Task: estimate the optB88-vdW//rev-vdW-DF2 result for the reaction NiCp(NO)(g) + 5 H2O(g) → Ni(s) + 5 CO(g) + 15/2 H2(g) + NO(g) (remark: this method missed its lab check, putting depositions too far uphill).
Answer: electronic reaction energy 8.13 eV, reaction free energy with each gas at 1 bar (200 °C) 1.71 eV, reaction free energy with each gas at 1 bar (300 °C) 0.72 eV and reaction free energy with each gas at 1 bar (400 °C) -0.30 eV

Task: estimate the DFT-r2SCAN result for diffusion of the pair of substitutional C and a vacancy on Si sites along the coincidence interface of tetragonal MoSi2(110) with Ta-terminated WC-type TaN(0001) (matched at 4:9 surface cells, rotated by 0.1°, TaN strained by 2.8% and 2.5%) (remark: this method missed its lab check; an idealized interface).
Answer: migration barrier (along [-111]) 2.60 eV, migration barrier (in the plane, perpendicular to [-111]) 2.60 eV and migration barrier in the easiest direction minus the bulk's 1.34 eV

Task: estimate the DFT-PBEsol result for the band of the scissor of CH2 bonded to two C (one mode per cell) at the reacting site before the step O-H* + O-Ru(EtCp)* → (O)2Ru* + EtCpH (earlier: Ru(EtCp)(dmpd) binds at O-H and loses dmpd as Hdmpd; dmpd = 2,4-dimethylpentadienyl) on amorphous SiO2 with 4.1 OH per nm² (1.5 nm² cell) (remark: not checked against measurements; one small patch, and a learned potential made the glass; rough, from few k-points).
Answer: infrared intensity (per cell, summed over both in-plane directions) 2.0 km/mol

Q: What does RPBE//r2SCAN+rVV10 give for the removal of one surface atom as Nb(g) on initially bare NbN(100), after replacing 7.7 N per nm² by O (0.78 nm² cell) (remark: not checked against measurements; a rebuilt layer, which a real surface needn't reach; an upper bound)?
A: The removal energy (at the easiest site found, with any ligands taken from the surface) is 7.28 eV.

Q: What does PBEsol ΔSCF on r2SCAN+rVV10 geometries give for a surface Hf atom (bonded to 6 O; 1.7 Å below the adsorbate-free surface's top heavy atom) beside reacted Hf(NMe2)4 (turned into C8H25HfN4 (with H from the slab, on N and O)) on aminated monoclinic HfO2(001) slab with 3.8 NH2 and 3.8 OH per nm², both in bridge sites (adsorbed at a surface density of 0.95 × 10¹⁴ per cm²) (remark: its lab check passed, but had no case like this; the surface is metastable, as it has a lower form; other products may be lower; less sure for a transition metal in a compound)?
A: The core-level Hf 4f7/2 binding-energy shift (relative to the substrate's own line) is -0.43 eV.

Task: estimate the DFT-r2SCAN result for the W-C pair (W on Ru's site and interstitial C) in Ru (space group P63/mmc) (96-site supercell, 4.54 Å apart, sharing 1 host neighbour, C beside 6 Ru).
Answer: shortest C-Ru distance 1.99 Å

Q: What does r2SCAN+rVV10 give for a free-standing (001) film of 6 cation layers cut from polar orthorhombic (Pca21) ZrO2 (polar axis c, 1×2 cell, with 2 × (OH⁻ added on the positive face and H⁺ added on the negative face), doped with 1 La for Zr and 1 F for O per 53 Å² cell, dopants in the outermost cation layer at the polarization's positive face) (remark: this method missed its lab check; includes a rearrangement of a face with the dopants in the middle)?
A: The segregation energy from the film's middle (negative if favorable) is -1.292 eV per La.

Q: What does r2SCAN+rVV10 give for the reaction Hf-O + CH3OH → Hf-OCH3 + H-O of one molecule with one Hf-O bond in HfSiO4 glass (at one 2 Å bond picked for a low transition state, with the attacked Hf bonded to 6 O, and the leaving O to 1 Si and 1 Hf at an angle of 164° to the bond, in the product) (remark: a learned potential made the glass; other bonds change too)?
A: The distance from the attacked Hf to the leaving O is 2.51 Å, the distance from the attacked Hf to the molecule's O is 2.10 Å, the distance from the molecule's O to the transferred H is 2.58 Å and the distance from the leaving O to the transferred H is 0.98 Å.

Q: What does HSE06//r2SCAN+rVV10 give for the surface of amorphous Al2O3, initially clean, on which O atoms at an areal density of 0.9 nm⁻² have each been replaced with 2 Br (in-plane supercell area: 1.11 nm2) (remark: a rebuilt layer, which a real surface needn't reach; one patch of a glass that a learned potential made)?
A: The shift of the vacuum level from the unmodified surface (against the potential deep in the slab) is 0.65 eV.

Task: estimate the optB88-vdW//rev-vdW-DF2 result for the reaction CCHCHCHCC* + O* → CCCHCHCC* + OH* on Ir(100) (remark: the same calculation in rev-vdW-DF2 missed its lab check).
Answer: activation barrier from the separately adsorbed reactants 1.58 eV

Task: estimate the r2SCAN+rVV10 result for a C atom (bonded to 3 C) of intact adsorbed Ru(EtCp)2 on bare (010) surface of NiSi (space group Pnma, b < a and b < c) (adsorbed at a surface density of 0.44 × 10¹⁴ per cm²) (remark: the thin slab distorts; the surface is metastable, as it has a lower form; partly dissociated, with a bond stretched by over 18%).
Answer: shortest bond length C-C 1.37 Å, longest bond length C-C 1.49 Å and height above the adsorbate-free surface's top heavy atom 2.8 Å

Task: estimate the RPBE//rev-vdW-DF2 result for the Al(CH3)2Cl* + CuCl* → Al(CH3)2Cl2* + Cu* step on the (101) facet of θ-phase CuAl2 with Al/Cu termination (remark: the surface itself rearranges; the path's real top is probably higher; only an estimate, as no saddle converged).
Answer: activation barrier from the separately adsorbed reactants 0.53 eV

Q: What does DFT-HSE06 give for interstitial In near the interface of amorphous Al2O3 on amorphous InGa3Zn2O8 (2.8 Å into the amorphous InGa3Zn2O8 from interface 1, bonded to 6 O at charge +3, bonded to 1 Ga + 3 O at charge +1, Fermi level at the VBM of amorphous InGa3Zn2O8, against tetragonal In) (remark: one site in one model; includes a wider rearrangement of the stack; not converged with the cell's size; a hybrid's energy for a metal is a doubtful reference; not checked against measurements)?
A: The formation energy (charge +3) is -6.95 eV.

Task: estimate the DD-RSH-CAM result for Re on the Ga site (Re_Ga) in GaAl3P4 (space group P-43m) (alloy with ordered site occupancies).
Answer: highest stable charge 2 e and lowest stable charge -1 e

Task: estimate the DFT-r2SCAN result for an O atom (bonded to 3 In at 2.04 to 2.11 Å) in amorphous oxide of In and Ga in the atomic ratio 1:1 (defect-free quenched configuration #5) (remark: such values missed their lab check; a learned potential made the glass).
Answer: quadrupole coupling C_Q of ¹⁷O 4.01 MHz and field-gradient asymmetry η 0.12

Q: What does DD-PBE0 on HSE06 geometries give for the Li–Sc complex (Li_Al–Sc_Al) in aluminum nitride (AlN) (charge -1, spin 1/2, about Cs symmetry, nucleus: Sc with 5 N at 2.03 to 2.78 Å, part of the defect, 2.05 Å from the atom with the most spin) (remark: not checked against measurements)?
A: The quadrupole coupling eQVzz/h of ⁴⁵Sc is -20.5 MHz.